Computed values

GGA-PBEsol gives monoclinic As$_{2}$Pt (C2/c, monoclinic) (remark: doubtful) a static dielectric constant of 27.9. GGA-PBE predicts that orthorhombic ordered Hf$_{0.5}$Ti$_{0.5}$Ge (Amm2, orthorhombic) has a N(E) within ~0.4 eV of E$_{F}$ of 0.540 states/eV per atom. GGA-PBEsol predicts that Ag2In5Sn (P4mm) has an atomic volume of 22.7 A^3/atom. PET-OMAD-S (machine-learned potential) gives TiWAlC (P63mc) a bulk modulus K of 171 GPa. BLYP gives orthorhombic CoMnNiPt (Pmmm, orthorhombic) an atomic volume of 13.4 A^3/atom. GGA-PBEsol gives TiMo2RuCN (Imm2, no. 44) ((1,1) superlattice) an atomic volume of 11.7 A^3/atom. TPSS predicts that tetragonal Al$_{2}$CoNi (P4/mmm, tetragonal) has a net spin moment of 0.21 μ_B/atom. PET-OMAD-S (machine-learned potential) gives PbSiSnGe (Pm) (2 + 2 superlattice) a formation enthalpy of 0.23 eV per atom.